formula & system & theory & remark & log10 of the relative uptake rate on W(110) versus SiO$_2$ at 150 °C & log10 of the relative uptake rate on W(110) versus SiO$_2$ at 250 °C \\
\hline
pristine W(110) compared to a-SiO$_2$ with a surface OH density of 4.1 per nm² & initial uptake of bis(cyclopentadienyl)dimethylhafnium after the inhibitor (dimethylamino)trimethylsilane (100 Pa; a full layer wherever it stays), 10 Pa precursor partial pressure & transition-state theory on rev-vdW-DF2//r²SCAN+rVV10 (no better than guessing on published processes) & this method missed its lab check on sticking probabilities; first steps on ideal surfaces, not a film's selectivity; one patch of a glass that a learned potential made; the slab has a lower form; this approach missed its lab check on selectivity; uptake on SiO2 is rough; uptake on W(110) is rough & 10.6 & 7.2 \\